DFT results

HSE06 predicts that NaBiAl2O6 (R3, No. 146) has a calculated band gap of 2.26 eV. HSE06 gives Sr2RhSbO6 (P21/c) a calculated band gap of 2.06 eV. r2SCAN gives PdTa2O6 (P4_2/mnm, No. 136) a volume of 12.1 Å³/atom. r²SCAN+rVV10 predicts that MgAl2S4 (R-3m) has a magnetic moment of 0.00 μB/atom.